compound, case, method, remark, segregation energy at the preferred site with respect to the substitutional position in bulk Cu (negative = exothermic) [eV]
Co impurity in the (111) Σ7 twist grain boundary of FCC Cu, one solute atom per 1.16 nm², RPBE, the same calculation in r2SCAN missed its lab check, 0.00